First-principles data

CrCu2S4 (I-42m, tetragonal)
functional: HSE06
theoretical smallest valence-to-conduction band gap at the same k-point: 1.439 eV

Zr3Se2 (I4/mmm)
functional: BEEF-vdW
elastic constant C33: 35.84 GPa
elastic constant C44: 24.39 GPa
νH: 0.200

As4Cd2SiSn (I-4, tetragonal)
functional: PBEsol
softest optical mode frequency at q = 0 (negative if unstable): 42.03 cm^-1

HfN4RuZr2 (I4/mmm, tetragonal)
functional: PET-OMat-S (machine-learned potential)
softest optical mode frequency at q = 0 (negative if unstable): -105.6 cm^-1

CdF2H2O2Sr (Pm, monoclinic)
functional: PBEsol+D3(BJ)
remark: doubtful
mh* (harmonic average over directions): 2.675 m₀

Sc3RuRh2Ga3 (P-62m)
functional: PET-OMAD-S (machine-learned potential)
enthalpy of formation: -0.79 eV per atom

Al2CuLiSeTe3 (P1, triclinic)
functional: PBEsol
aggregate compressional wave velocity VP: 3.920 km s⁻¹
transverse acoustic velocity vT in polycrystalline form: 2.052 km s⁻¹
θD^el: 229.8 K

rock-salt vanadium carbide, [110]–[001] shear strain: +3.38%
functional: rVV10
remark: without LO-TO splitting
highest phonon wavenumber at q = 0 (without LO–TO splitting): 516 cm^-1